Relaxed structures from a DFT study of the reaction Al-O + H2S → Al-SH + H-O of one molecule with one Al-O bond in amorphous LaAlO3

They can include metastable forms, forms that only their symmetry keeps from distorting, and reference structures, such as a clean host or a free molecule. Many lattices were held, and may come from another functional. Learned potentials proposed many of the starting structures, and made any amorphous part.

A cell of the film after the reaction (21 Al, 2 H, 21 La, 63 O and 1 S atoms), relaxed in r2SCAN+rVV10:
108
Lattice="11.4109 -0.0648 0.4733 -0.0711 11.2932 -0.0575 0.4808 -0.0543 11.5943" pbc="T T T"
La 1.034 8.634 0.458
O 6.116 9.067 0.768
Al 1.149 2.401 0.936
La 8.369 9.11 0.863
La 4.828 11.044 0.883
O 9.3 2.667 1.15
O 5.015 2.714 1.311
La 8.032 4.862 1.273
O 2.376 1.256 1.548
Al 0.437 5.573 1.471
Al 9.746 0.985 1.563
O 1.239 4.031 1.572
O 1.592 6.752 2.129
La 3.482 4.633 2.233
O 0.62 10.154 2.267
O 11.315 1.444 2.416
O 4.885 6.553 2.437
O 10.231 5.309 2.586
Al 1.28 0.477 2.695
O 10.13 8.121 2.701
Al 5.77 2.474 2.838
O 8.877 0.39 2.954
O 7.235 3.381 3.103
O 7.782 6.365 3.206
O 5.523 0.813 3.425
Al 9.483 6.661 3.414
Al 5.038 7.904 3.598
O 6.205 9.28 3.621
La 9.504 2.998 3.729
Al 2.155 7.331 3.7
O 3.407 8.578 3.729
Al 11.063 9.106 3.834
O 4.682 3.419 3.896
O 1.761 0.522 4.373
O 0.814 8.287 4.354
Al 6.038 10.823 4.405
O 2.622 5.887 4.539
Al 9.11 -0.007 4.64
La 6.217 4.987 4.849
H 1.551 3.327 4.898
O 9.866 9.793 4.88
S 11.365 4.48 5.181
O 9.584 6.837 5.17
O 5.525 7.269 5.187
O 7.486 11.084 5.333
La 3.994 1.737 5.424
O 9.787 1.382 5.465
La 7.717 8.388 5.457
O 2.215 3.247 5.622
O 8.35 3.99 5.605
La 2.555 9.821 5.789
O 4.936 10.764 5.829
Al 2.463 5.01 6.05
H 10.993 3.67 6.21
Al 8.965 5.508 6.202
La 0.36 1.108 6.443
O 5.766 2.836 6.673
O 4.121 5.007 6.661
O 7.429 6.242 6.722
O 0.381 10.006 6.823
O 2.696 0.696 7.026
La 11.209 7.646 6.962
O 2.392 7.885 6.993
La 8.052 2.068 7.276
O 6.712 9.127 7.402
O 1.431 5.137 7.486
Al 5.585 10.48 7.491
O 9.942 5.586 7.629
La 5.027 7.098 7.659
Al 4.894 3.889 7.776
O 10.738 2.955 7.961
O 9.248 8.359 8.037
Al 11.199 4.603 8.34
O 6.491 0.427 8.434
O 4.343 9.577 8.355
Al 2.03 7.947 8.706
O 0.409 0.829 8.825
O 5.772 4.982 8.785
Al 7.72 8.686 8.797
O 9.122 0.676 8.948
O 3.835 3.111 8.949
O 0.372 7.38 8.857
La 2.611 1.113 9.311
La 8.054 5.547 9.306
O 8.005 3.194 9.392
O 3.312 7.026 9.495
O 6.656 7.482 9.5
La 10.691 10.016 9.522
O 1.984 9.499 9.661
Al 7.642 0.161 9.795
La 2.366 4.844 10.006
Al 3.732 9.702 10.002
O 10.892 4.838 10.071
O 8.121 9.8 10.071
La 10.296 2.285 10.296
O 4.213 0.039 10.564
La 5.844 3.066 10.676
O 1.427 2.59 10.817
Al 10.905 6.663 10.799
O 6.948 0.84 11.237
O 9.194 6.576 11.335
O 6.878 5.032 11.416
O 10.913 8.485 11.414
O 4.037 4.944 11.544
O 0.827 6.245 11.467
La 5.408 7.054 11.557
O 3.875 8.941 11.59
O 10.193 -0.094 11.78

A cell of the film with the gas or its products, at a minimum along the reaction's path (21 Al, 2 H, 21 La, 63 O and 1 S atoms), relaxed in r2SCAN+rVV10:
108
Lattice="11.4109 -0.0648 0.4733 -0.0711 11.2932 -0.0575 0.4808 -0.0543 11.5943" pbc="T T T"
La 1.036 8.684 0.417
O 6.115 9.118 0.713
La 8.374 9.13 0.781
Al 1.168 2.466 0.908
La 4.841 11.101 0.861
O 9.292 2.717 1.135
La 8.009 4.926 1.241
O 5.03 2.811 1.272
Al 0.446 5.621 1.433
Al 9.764 1.031 1.523
O 2.394 1.317 1.509
O 1.236 4.07 1.631
O 1.605 6.786 2.1
La 3.521 4.706 2.157
O 0.629 10.207 2.223
O 11.332 1.496 2.371
O 4.89 6.614 2.38
Al 1.297 0.528 2.648
O 10.258 5.335 2.616
O 10.175 8.157 2.624
Al 5.748 2.534 2.809
O 8.901 0.496 2.948
O 7.214 3.443 3.085
O 7.783 6.476 3.118
Al 9.479 6.73 3.343
O 5.521 0.872 3.366
Al 5.034 7.957 3.549
O 6.175 9.35 3.583
La 9.436 2.973 3.681
H 0.978 4.034 3.674
Al 2.152 7.344 3.692
O 3.397 8.594 3.704
Al 11.077 9.145 3.78
O 4.666 3.498 3.854
O 1.778 0.562 4.322
O 0.805 8.317 4.311
Al 6.009 10.895 4.376
H 10.891 5.078 4.527
O 2.556 5.884 4.543
Al 9.117 0.022 4.622
S 0.193 4.232 4.751
La 6.196 5.024 4.836
O 9.837 9.793 4.801
O 9.635 6.808 5.1
O 5.54 7.306 5.126
O 7.481 11.107 5.281
La 3.911 1.852 5.407
La 7.704 8.454 5.389
O 9.783 1.407 5.453
O 8.45 4.088 5.527
La 2.529 9.911 5.732
O 2.194 3.185 5.808
O 4.923 10.833 5.8
Al 2.467 4.927 6.039
Al 8.905 5.614 6.192
La 0.441 1.34 6.383
O 5.836 2.967 6.61
O 4.138 5.088 6.628
O 7.398 6.317 6.704
O 0.351 10.089 6.771
La 11.231 7.739 6.94
O 2.717 0.675 7.032
O 2.414 7.993 6.977
La 8.094 2.139 7.26
O 6.719 9.196 7.338
O 1.425 5.212 7.462
O 9.995 5.636 7.508
Al 5.585 10.552 7.452
La 5.006 7.182 7.613
Al 4.927 3.967 7.732
O 10.683 3.023 7.965
O 9.242 8.381 7.995
Al 11.194 4.655 8.291
O 6.503 0.5 8.391
O 4.394 9.631 8.367
Al 2.044 8.046 8.682
Al 7.718 8.75 8.739
O 0.415 0.937 8.792
O 5.773 5.068 8.764
O 0.395 7.451 8.824
O 9.118 0.756 8.946
O 3.873 3.168 8.9
La 2.619 1.19 9.275
La 8.062 5.622 9.282
O 7.995 3.277 9.367
O 3.315 7.114 9.483
O 6.662 7.55 9.455
La 10.704 10.123 9.452
O 1.996 9.595 9.636
Al 7.635 0.222 9.765
La 2.378 4.922 9.913
O 10.844 4.936 10.01
Al 3.742 9.794 9.986
O 8.125 9.861 10.014
La 10.294 2.364 10.269
O 4.222 0.131 10.544
La 5.843 3.124 10.625
O 1.443 2.708 10.8
Al 10.909 6.73 10.754
O 6.949 0.902 11.208
O 9.198 6.653 11.324
O 6.879 5.11 11.378
O 0.816 6.274 11.431
O 10.93 8.547 11.356
O 4.024 4.996 11.48
La 5.397 7.132 11.489
O 3.874 9.027 11.573
O 10.2 -0.05 11.75

A cell of the film with the gas or its products, at a minimum along the reaction's path (21 Al, 2 H, 21 La, 63 O and 1 S atoms), relaxed in r2SCAN+rVV10:
108
Lattice="11.4109 -0.0648 0.4733 -0.0711 11.2932 -0.0575 0.4808 -0.0543 11.5943" pbc="T T T"
La 1.004 8.704 0.388
O 6.085 9.097 0.731
Al 1.136 2.444 0.85
La 8.354 9.128 0.774
La 4.816 11.092 0.843
O 9.282 2.714 1.133
La 8.021 4.909 1.235
O 5.051 2.786 1.261
O 1.265 4.102 1.389
Al 0.426 5.62 1.425
Al 9.745 1.03 1.522
O 2.389 1.346 1.493
La 3.524 4.601 2.068
O 1.619 6.735 2.128
O 0.638 10.225 2.219
O 11.326 1.499 2.351
O 4.844 6.562 2.398
Al 1.299 0.554 2.641
O 10.233 5.329 2.575
O 10.2 8.147 2.613
Al 5.78 2.518 2.8
O 8.906 0.479 2.949
O 7.232 3.443 3.084
O 7.779 6.491 3.113
O 5.549 0.849 3.345
Al 9.481 6.725 3.328
Al 5.073 7.928 3.534
Al 2.168 7.428 3.636
O 6.213 9.319 3.583
La 9.499 2.99 3.697
O 3.443 8.598 3.698
O 4.666 3.478 3.831
Al 11.077 9.159 3.764
O 1.799 0.585 4.309
H 1.666 5.334 4.287
O 0.82 8.339 4.29
Al 6.031 10.87 4.362
Al 9.119 0.014 4.623
S 0.271 4.194 4.639
O 2.448 5.911 4.623
H 10.87 5.119 4.709
La 6.212 4.995 4.832
O 9.832 9.777 4.793
O 9.647 6.784 5.088
O 5.528 7.273 5.122
O 7.486 11.103 5.289
La 3.925 1.803 5.363
La 7.712 8.426 5.401
O 9.796 1.393 5.455
O 8.429 4.057 5.54
La 2.519 9.902 5.765
O 4.929 10.811 5.775
O 2.276 3.136 5.984
Al 2.438 4.855 6.215
Al 8.932 5.578 6.187
La 0.449 1.398 6.36
O 5.801 2.953 6.593
O 4.123 5.111 6.632
O 7.419 6.304 6.683
O 0.348 10.077 6.745
La 11.203 7.749 6.922
O 2.735 0.625 7.01
O 2.38 7.939 6.961
La 8.086 2.122 7.25
O 6.695 9.175 7.336
Al 5.568 10.536 7.435
O 9.973 5.661 7.544
O 1.404 5.177 7.588
La 5.006 7.167 7.623
Al 4.903 3.954 7.723
O 10.628 3.018 7.989
O 9.221 8.418 7.955
Al 11.146 4.646 8.317
O 4.362 9.614 8.338
O 6.476 0.482 8.385
O 0.407 0.919 8.737
O 5.789 5.048 8.73
Al 2.013 7.989 8.671
Al 7.703 8.742 8.733
O 0.343 7.45 8.808
O 9.094 0.73 8.937
O 3.862 3.176 8.917
La 2.62 1.173 9.227
La 8.056 5.604 9.278
O 7.973 3.251 9.362
La 10.688 10.122 9.421
O 3.287 7.065 9.471
O 6.655 7.535 9.452
O 1.975 9.552 9.614
Al 7.613 0.201 9.755
La 2.337 4.878 9.995
O 10.788 4.934 10.044
Al 3.718 9.764 9.964
O 8.101 9.843 10.017
La 10.28 2.327 10.267
O 4.188 0.101 10.532
La 5.852 3.113 10.596
O 1.392 2.62 10.734
Al 10.876 6.744 10.755
O 6.926 0.875 11.2
O 9.167 6.69 11.33
O 10.908 8.571 11.341
O 4.089 4.959 11.443
O 6.887 5.093 11.37
O 0.795 6.325 11.437
La 5.401 7.116 11.493
O 3.856 8.995 11.55
O 10.186 -0.038 11.736

A cell of the film after the reaction (21 Al, 2 H, 21 La, 63 O and 1 S atoms), relaxed in r2SCAN+rVV10:
108
Lattice="11.4109 -0.0648 0.4733 -0.0711 11.2932 -0.0575 0.4808 -0.0543 11.5943" pbc="T T T"
La 1.005 8.65 0.386
O 6.093 9.066 0.76
La 8.367 9.146 0.785
La 4.818 11.048 0.849
Al 1.127 2.412 0.87
O 9.295 2.706 1.13
La 7.972 4.863 1.242
O 5.098 2.793 1.27
Al 9.725 1.018 1.52
O 2.377 1.3 1.497
O 1.213 4.041 1.496
Al 0.405 5.583 1.459
La 3.505 4.586 2.091
O 1.619 6.726 2.086
O 0.603 10.176 2.196
O 4.845 6.556 2.339
O 11.31 1.46 2.372
O 10.15 5.342 2.472
Al 1.285 0.491 2.633
O 10.13 8.136 2.626
Al 5.82 2.487 2.806
O 8.87 0.37 2.886
O 7.3 3.366 3.12
O 7.735 6.416 3.187
O 5.529 0.823 3.347
Al 9.446 6.694 3.34
Al 5.038 7.917 3.49
Al 2.123 7.401 3.608
O 3.403 8.599 3.619
O 6.196 9.284 3.635
La 9.625 3.08 3.71
O 4.706 3.462 3.824
Al 11.036 9.137 3.766
O 1.784 0.503 4.301
O 0.799 8.325 4.284
Al 6.026 10.862 4.376
S 0.164 4.898 4.519
Al 9.107 0.021 4.579
H 0.955 3.786 4.736
O 2.809 6.067 4.67
La 6.268 4.939 4.836
O 9.818 9.787 4.81
H 3.701 6.425 4.955
O 9.597 6.845 5.098
O 5.335 7.182 5.1
La 3.912 1.809 5.347
O 7.486 11.135 5.288
O 9.835 1.405 5.375
La 7.711 8.412 5.406
O 8.45 4.03 5.558
O 2.151 3.152 5.685
La 2.528 9.878 5.744
O 4.917 10.808 5.782
Al 2.373 4.852 6.088
Al 8.974 5.564 6.17
La 0.427 1.304 6.363
O 5.804 2.913 6.591
O 4.059 5.012 6.63
O 7.417 6.285 6.635
O 0.368 10.056 6.756
La 11.204 7.708 6.915
O 2.713 0.672 6.992
O 2.378 7.92 6.957
La 8.088 2.091 7.224
O 6.672 9.146 7.328
Al 5.556 10.515 7.438
O 1.399 5.097 7.528
O 9.932 5.667 7.594
La 4.989 7.115 7.631
Al 4.888 3.906 7.716
O 10.614 2.988 7.911
O 9.216 8.427 7.936
Al 11.133 4.61 8.277
O 4.34 9.599 8.329
O 6.475 0.454 8.385
O 0.398 0.902 8.738
O 5.76 5.022 8.71
Al 2.012 7.975 8.667
Al 7.695 8.72 8.724
O 0.356 7.399 8.813
O 9.097 0.7 8.921
O 3.847 3.118 8.9
La 2.607 1.133 9.248
La 8.04 5.569 9.276
O 7.962 3.214 9.354
O 6.646 7.509 9.437
La 10.678 10.089 9.427
O 3.286 7.044 9.463
O 1.97 9.531 9.618
Al 7.614 0.181 9.75
La 2.312 4.852 9.954
O 10.837 4.863 10.022
Al 3.716 9.738 9.964
O 8.093 9.818 10.015
La 10.276 2.312 10.256
O 4.196 0.072 10.534
La 5.835 3.074 10.598
O 1.404 2.603 10.755
Al 10.878 6.682 10.757
O 6.928 0.844 11.202
O 6.854 5.067 11.345
O 9.168 6.605 11.306
O 10.892 8.523 11.342
O 0.8 6.267 11.44
O 4.039 4.909 11.455
La 5.387 7.077 11.489
O 3.859 8.966 11.546
O 10.19 -0.035 11.712

A cell of the film after the gas was taken out (21 Al, 21 La and 63 O atoms), relaxed in r2SCAN+rVV10:
105
Lattice="11.4109 -0.0648 0.4733 -0.0711 11.2932 -0.0575 0.4808 -0.0543 11.5943" pbc="T T T"
La 1.025 8.67 0.405
O 6.128 9.097 0.74
La 8.386 9.148 0.782
Al 1.184 2.472 0.913
La 4.859 11.089 0.873
O 9.338 2.769 1.143
O 5.147 2.863 1.292
La 7.986 4.921 1.259
Al 9.76 1.067 1.521
O 2.422 1.34 1.524
Al 0.476 5.621 1.479
O 1.238 4.063 1.645
O 1.635 6.828 2.07
La 3.515 4.671 2.185
O 0.617 10.215 2.18
O 11.348 1.493 2.371
O 4.897 6.59 2.406
Al 1.317 0.517 2.634
O 10.177 8.144 2.632
O 10.335 5.312 2.741
Al 5.85 2.532 2.831
O 8.878 0.511 2.909
O 7.345 3.391 3.148
O 7.833 6.429 3.175
O 5.524 0.875 3.365
Al 9.53 6.714 3.401
Al 5.038 7.925 3.591
O 6.157 9.345 3.647
La 9.651 3.092 3.693
Al 2.086 7.352 3.701
O 4.747 3.514 3.848
O 3.396 8.528 3.784
Al 11.06 9.182 3.764
O 1.817 0.493 4.302
O 0.792 8.392 4.312
Al 6.007 10.916 4.403
O 2.228 5.851 4.549
Al 9.104 0.079 4.581
O 9.812 9.842 4.765
La 6.292 4.988 4.856
O 9.695 6.84 5.147
O 5.559 7.254 5.151
La 3.836 1.907 5.342
O 7.488 11.168 5.294
O 9.843 1.45 5.387
La 7.737 8.466 5.42
O 1.96 3.171 5.542
O 8.598 4.099 5.534
La 2.538 9.925 5.748
O 4.906 10.888 5.811
Al 2.348 4.84 5.968
Al 8.971 5.634 6.215
La 0.436 1.367 6.362
O 4.042 4.969 6.531
O 5.865 2.972 6.597
O 7.438 6.296 6.71
O 0.38 10.085 6.798
O 2.706 0.766 7.009
La 11.272 7.733 6.95
O 2.43 7.981 6.998
La 8.1 2.132 7.234
O 6.681 9.194 7.332
O 1.381 5.117 7.423
Al 5.565 10.569 7.454
O 10.006 5.689 7.569
La 4.969 7.157 7.586
Al 4.893 3.947 7.694
O 10.593 3.023 7.907
O 9.229 8.436 7.946
Al 11.157 4.624 8.292
O 6.495 0.501 8.399
O 4.359 9.658 8.361
O 5.709 5.095 8.704
Al 2.053 8.047 8.702
Al 7.703 8.752 8.726
O 0.404 0.97 8.773
O 0.422 7.407 8.845
O 9.109 0.75 8.942
O 3.854 3.157 8.882
La 2.612 1.18 9.275
La 8.024 5.613 9.276
O 7.948 3.272 9.358
O 6.644 7.549 9.445
La 10.688 10.141 9.436
O 3.314 7.106 9.505
O 1.994 9.598 9.652
Al 7.628 0.219 9.763
La 2.359 4.91 9.923
O 10.865 4.886 10.023
Al 3.744 9.805 9.998
O 8.113 9.854 10.012
La 10.276 2.36 10.269
O 4.226 0.141 10.563
La 5.827 3.113 10.625
O 1.464 2.694 10.802
Al 10.905 6.699 10.763
O 6.953 0.891 11.217
O 9.199 6.609 11.327
O 10.905 8.54 11.338
O 6.87 5.113 11.361
O 4.015 4.96 11.495
O 0.789 6.254 11.464
La 5.382 7.121 11.5
O 3.884 9.031 11.579
O 10.203 -0.001 11.729

A cell of the film after the reaction (21 Al, 2 H, 21 La, 63 O and 1 S atoms), relaxed in r2SCAN+rVV10:
108
Lattice="11.3085 -0.0974 0.2055 -0.0969 11.4172 0.0077 0.2044 0.0072 11.6078" pbc="T T T"
O 11.043 3.172 0.49
Al 9.413 4.17 0.513
O 8.166 5.693 0.612
O 0.986 5.987 0.562
La 3.483 6.094 0.626
Al 1.319 10.114 0.649
O 2.439 3.86 0.799
O 0.899 0.489 0.969
O 5.296 4.007 1
O 6.295 10.073 0.973
O 3.77 1.407 1.177
O 8.225 3.004 1.206
Al 3.907 3.101 1.441
Al 0.622 4.423 1.366
O 5.281 7.019 1.731
La 10.084 7.183 1.74
O 0.047 9.216 1.714
O 8.755 11.269 1.914
O 10.2 4.851 2.067
Al 7.64 9.941 2.123
O 8.061 8.224 2.2
La 6.945 4.972 2.41
La 4.571 10.658 2.45
O 2.224 10.297 2.473
La 1.606 1.385 2.783
La 8.116 1.607 3.148
O 1.041 4.08 3.062
O 3.693 3.225 3.214
O 3.263 5.969 3.227
Al 0.738 9.729 3.216
O 5.906 1.446 3.33
Al 4.672 7.022 3.418
Al 2.581 4.489 3.806
O 6.949 10.183 3.787
O 4.068 8.608 3.886
O 0.082 11.166 3.929
O 8.14 3.9 4.2
O 9.881 6.857 4.165
O 3.522 0.767 4.299
Al 4.648 2.159 4.279
O 6.051 6.32 4.263
O 0.99 8.398 4.403
La 7.736 7.962 4.672
La 10.313 4.498 4.837
O 0.279 2.196 5.028
Al 2.685 8.487 4.991
O 9.04 0.957 5.232
Al 10.726 0.559 5.378
Al 10.83 7.634 5.443
O 2.276 4.061 5.464
O 5.074 2.892 5.766
Al 3.312 0.121 5.896
O 9.746 8.916 5.985
O 2.589 9.936 5.994
La 7.02 11.268 6.124
Al 1.447 2.692 6.248
O 3.245 7.311 6.171
La 7.035 4.139 6.34
O 11.236 6.281 6.479
O 8.079 6.372 6.566
O 2.449 1.351 6.811
H 4.89 6.49 6.845
O 6.635 8.779 6.816
O 4.738 11.342 6.784
O 10.926 -0.036 7.012
O 9.27 3.922 7.016
La 1.967 5.607 7.243
O 7.084 1.754 7.449
Al 9.845 9.928 7.415
La 4.373 9.017 7.509
O 0.727 3.5 7.603
O 5.495 6.363 7.618
Al 7.132 7.312 7.663
O 8.391 10.739 7.967
La 4.695 2.079 8.092
La 9.426 1.865 8.173
O 3.554 4.261 8.637
La 1.203 11.25 8.636
O 6.237 3.993 8.737
La 9.76 5.721 8.653
O 10.771 9.161 8.657
H 2.082 7.823 8.802
Al 5.005 5.2 9.004
O 3.072 10.043 9.026
O 7.867 7.189 9.213
S 3.142 7.146 9.334
O 0.719 5.756 9.378
O 11.232 1.391 9.666
O 2.839 1.501 9.854
La 1.342 3.335 9.919
O 5.319 9.018 10.147
La 7.041 10.818 10.09
O 8.392 1.296 10.302
O 9.345 4.075 10.29
O 5.464 1.195 10.359
Al 10.407 9.111 10.371
O 5.261 5.99 10.527
Al 3.583 9.258 10.521
Al 1.048 6.965 10.706
La 7.053 3.134 10.802
O 0.375 10.295 10.751
O 10.724 7.503 10.945
O 8.86 9.654 10.953
Al 3.876 0.836 11.102
La 7.006 7.63 11.414
O 2.21 8.404 11.464
O 3.369 10.612 11.636
La 10.327 0.691 11.725

A cell of the film after the reaction (21 Al, 2 H, 21 La, 63 O and 1 S atoms), relaxed in r2SCAN+rVV10:
108
Lattice="11.3085 -0.0974 0.2055 -0.0969 11.4172 0.0077 0.2044 0.0072 11.6078" pbc="T T T"
O 3.193 10.513 0.131
La 9.942 1.251 0.215
O 11.072 3.403 0.45
Al 9.377 4.338 0.557
O 0.956 6.135 0.604
La 3.427 6.106 0.585
O 8.132 5.76 0.673
O 2.412 3.887 0.845
H 10.313 10.135 0.826
O 0.783 0.637 0.933
O 6.351 10.256 0.94
Al 1.437 10.443 0.865
O 3.704 1.411 1.226
O 5.306 3.984 1.176
O 8.329 3.023 1.26
Al 0.614 4.564 1.396
Al 3.87 3.108 1.515
La 10.06 7.317 1.651
O 4.708 7.69 1.69
O 0.322 9.197 1.712
O 8.893 0.066 2.075
O 10.186 4.99 2.095
Al 7.706 10.09 2.089
O 8.007 8.324 2.221
La 6.943 5.014 2.504
O 2.207 10.549 2.575
La 4.62 10.666 2.554
La 1.551 1.482 2.881
O 0.993 4.154 3.09
La 7.98 1.664 3.292
O 3.593 3.253 3.275
O 3.181 6.05 3.28
Al 0.773 9.785 3.295
O 5.76 1.453 3.381
Al 4.446 7.274 3.396
O 6.904 10.306 3.732
Al 2.528 4.563 3.853
O 5.948 6.552 3.933
O -0.013 11.204 3.899
O 9.917 6.962 4.091
O 8.081 3.941 4.197
O 3.944 8.782 4.169
O 3.414 0.839 4.437
Al 4.548 2.202 4.361
O 0.982 8.486 4.483
La 7.709 8.026 4.606
La 10.28 4.608 4.767
O 0.301 2.207 5.053
O 9 0.986 5.311
Al 2.566 8.686 5.272
Al 10.691 0.596 5.383
O 2.253 4.103 5.512
Al 10.827 7.647 5.454
O 5.045 2.958 5.816
Al 3.277 0.184 6.045
O 9.744 8.934 5.979
La 6.961 11.231 6.141
O 7.886 6.291 6.206
O 2.327 10.132 6.195
Al 1.414 2.742 6.313
La 7.03 4.133 6.406
O 11.299 6.233 6.396
O 3.077 7.518 6.45
O 6.827 8.817 6.798
O 4.734 11.334 6.846
O 9.292 3.788 6.918
O 10.928 -0.002 7.008
O 2.464 1.47 6.961
La 2.223 5.635 7.304
Al 9.836 9.971 7.381
O 7.015 1.707 7.504
Al 7.398 7.289 7.575
O 0.714 3.571 7.673
La 4.586 8.835 7.682
O 8.41 10.827 7.962
O 5.802 6.64 8.07
La 9.365 1.73 8.176
La 4.738 2.109 8.153
La 10.143 5.252 8.54
O 8.882 7.137 8.511
La 1.19 11.139 8.617
O 10.706 9.264 8.703
O 6.341 3.997 8.793
O 3.719 4.484 8.775
O 3.109 9.991 8.917
Al 5.25 5.344 9.121
O 1.057 5.608 9.356
O 11.238 1.365 9.738
Al 9.602 8.294 9.694
O 2.874 1.394 9.904
La 1.477 3.223 9.967
O 7.898 8.747 10.024
La 6.957 10.858 10.098
O 5.131 8.956 10.164
O 8.317 1.341 10.32
O 5.452 1.242 10.441
O 9.305 4.04 10.378
Al 3.394 9.243 10.461
Al 1.05 6.838 10.579
O 2.64 7.629 10.574
O 10.7 7.282 10.685
H 0.407 9.368 10.711
O 5.444 5.863 10.77
O 1.226 9.882 10.801
La 7.016 3.23 10.896
Al 3.906 0.786 11.178
La 6.712 7.743 11.644
S 9.535 9.855 11.552

A cell of the film after the gas was taken out (21 Al, 21 La and 63 O atoms), relaxed in r2SCAN+rVV10:
105
Lattice="11.3085 -0.0974 0.2055 -0.0969 11.4172 0.0077 0.2044 0.0072 11.6078" pbc="T T T"
O 3.236 10.463 0.067
O 11.095 3.269 0.488
Al 9.426 4.256 0.509
La 3.527 5.984 0.45
O 1.042 6.166 0.497
O 8.098 5.65 0.601
O 0.808 0.403 0.696
O 2.43 3.842 0.787
Al 1.384 10.16 0.781
O 6.231 10.155 1.006
O 5.332 3.89 1.125
O 3.649 1.365 1.213
O 8.368 2.943 1.189
Al 0.651 4.59 1.329
Al 3.876 3.064 1.485
La 10.067 7.303 1.601
O 5.149 7.154 1.693
O 0.045 9.27 1.753
O 8.713 11.326 1.894
O 10.229 4.999 1.995
Al 7.615 9.979 2.109
O 7.999 8.248 2.181
La 6.927 5.041 2.449
O 2.143 10.417 2.501
La 4.559 10.687 2.538
La 1.521 1.429 2.671
O 1.005 4.145 3.031
La 8.019 1.624 3.198
O 3.588 3.219 3.239
O 3.228 5.985 3.225
Al 0.658 9.809 3.271
O 5.803 1.424 3.436
Al 4.577 7.092 3.389
Al 2.529 4.536 3.833
O 6.934 10.223 3.779
O 3.97 8.667 3.929
O -0.007 11.292 3.868
O 8.113 3.937 4.169
O 6.016 6.423 4.184
O 9.857 6.912 4.154
Al 4.539 2.193 4.347
O 3.372 0.838 4.36
O 0.927 8.489 4.423
La 7.726 7.99 4.696
La 10.325 4.556 4.801
O 0.268 2.277 5.054
Al 2.593 8.607 5.057
O 9.001 1 5.246
Al 10.698 0.653 5.383
O 2.22 4.153 5.506
Al 10.815 7.642 5.458
O 5.002 2.975 5.805
Al 3.248 0.184 5.975
O 2.467 10.038 6.05
O 9.755 8.925 6.051
La 6.945 11.279 6.141
O 3.076 7.439 6.24
Al 1.41 2.781 6.303
La 7.012 4.214 6.351
O 11.268 6.271 6.455
O 8.069 6.379 6.626
O 4.796 -0.031 6.805
O 6.722 8.855 6.809
O 2.4 1.43 6.91
O 10.922 0.015 7
O 9.278 3.894 6.964
O 7.031 1.774 7.447
La 2.163 5.708 7.369
Al 9.814 10.015 7.42
La 4.426 8.856 7.556
O 0.72 3.598 7.686
Al 7.215 7.407 7.744
O 5.61 6.666 8.005
O 8.363 10.819 7.995
La 4.708 2.137 8.125
La 9.356 1.841 8.178
La 9.952 5.589 8.545
O 6.272 4.023 8.687
La 1.196 11.177 8.658
O 10.664 9.357 8.795
O 3.631 4.456 8.871
O 3.041 9.942 8.931
Al 5.168 5.353 9.079
O 8.32 7.568 9.131
O 0.868 5.914 9.277
O 11.206 1.322 9.712
O 2.813 1.419 9.878
La 1.392 3.312 9.931
Al 9.623 8.56 9.955
O 5.255 8.986 10.088
La 6.91 10.875 10.143
O 3.025 7.309 10.228
O 8.303 1.354 10.294
O 9.398 4.076 10.287
O 5.416 1.246 10.431
Al 3.396 9.102 10.438
Al 1.137 7.204 10.563
O 5.632 5.777 10.703
La 7.032 3.318 10.833
O 10.602 7.38 10.791
O 1.52 9.026 11.012
O 8.651 9.519 11.027
Al 3.846 0.748 11.137
La 6.858 7.704 11.517
La 10.136 1.018 11.762

A cell of the film after the reaction (21 Al, 2 H, 21 La, 63 O and 1 S atoms), relaxed in r2SCAN+rVV10:
108
Lattice="11.3335 0.2882 -0.0086 0.2871 11.6971 -0.0425 -0.0135 -0.0481 11.3917" pbc="T T T"
Al 6.566 5.65 0.009
O 0.854 9.869 0.003
Al 2.593 9.646 0.137
Al 10.771 9.15 0.341
O 3.117 8 0.434
La 11.33 1.202 0.702
Al 2.331 3.931 0.7
La 10.366 5.106 0.749
O 8.095 6.089 0.746
O 5.087 1.374 0.951
O 5.421 6.603 0.961
O 9.369 2.99 1.093
O 8.164 11.457 1.089
H 8.184 0.678 1.178
O 1.554 5.443 1.211
O 3.286 10.798 1.234
O 1.142 2.798 1.296
Al 5.397 3.064 1.316
O 3.794 3.708 1.617
Al 4.094 7.419 1.791
O 7.635 9.184 1.867
O 10.486 9.383 2.137
La 5.751 10.902 2.079
Al 8.908 10.282 2.345
O 4.942 8.725 2.614
La 7.279 7.226 2.688
O 6.416 3.201 2.779
Al 2.536 10.765 2.824
O 1.055 0.324 2.891
O 9.767 5.368 2.951
Al 1.734 5.804 2.979
S 9.706 0.592 3.136
O 3.294 6.617 3.121
La 2.618 2.109 3.189
H 8.393 0.78 3.436
Al 0.253 8.587 3.495
O 1.847 9.303 3.469
La 8.855 3.395 3.561
O 0.404 6.845 3.579
O 3.854 11.262 3.863
O 6.42 0.513 4.045
O 2.057 4.365 3.987
O 8.396 10.263 4.12
Al 6.081 2.206 4.217
Al 10.049 6.136 4.499
O 5.881 6.936 4.597
O 9.019 7.597 4.553
O 4.453 2.498 4.691
La 4.379 5.032 4.843
La 4.124 8.812 4.818
O 10.929 9.426 5.102
O 7.271 2.83 5.328
Al 9.185 9.177 5.251
Al 7.263 11.07 5.271
La 0.496 11.673 5.347
O 1.842 1.575 5.376
O 8.748 5.155 5.415
O 10.004 2.295 5.525
O 11.25 5.706 5.695
O 5.738 10.335 5.797
O 3.148 7.072 6.155
La 3.805 0.546 6.31
Al 8.464 2.056 6.347
La 1.363 3.644 6.277
La 7.383 6.765 6.412
O 7.963 9.446 6.486
O 7.56 0.514 6.648
O 2.423 10.651 6.625
La 0.795 7.311 6.707
O 3.385 4.187 6.766
O 5.482 5.591 7.044
Al 4.312 6.866 7.456
O 5.333 8.307 7.535
Al 6.442 9.714 7.529
O 11.078 11.91 7.535
La 10.021 4.794 7.732
O 9.379 6.993 7.745
O 8.942 2.493 7.996
O 0.821 5.462 8.195
O 5.726 11.294 8.156
Al 6.793 0.741 8.288
O 0.442 2.523 8.372
Al 10.437 1.636 8.489
O 3.303 1.865 8.454
O 6.193 2.334 8.672
La 4.645 4.011 8.684
O 1.016 8.259 8.73
La 1.388 10.484 8.76
O 3.747 6.532 9.067
O 7.258 9.258 9.165
Al 1.872 2.302 9.402
O 7.575 0.332 9.786
O 6.608 6.346 9.82
La 8.792 7.417 9.896
O 9.409 4.774 9.958
O 3.384 9.951 9.991
La 1.626 6.457 10.103
La 5.188 8.257 10.144
O 10.164 1.397 10.173
La 4.248 0.354 10.334
O 2.414 3.77 10.324
O 1.747 0.841 10.376
La 8.164 2.678 10.428
Al 7.751 10.48 10.567
O 9.3 9.62 10.908
O 6.019 10.332 11.16
O 10.865 7.411 11.263
O 6.126 3.895 11.352
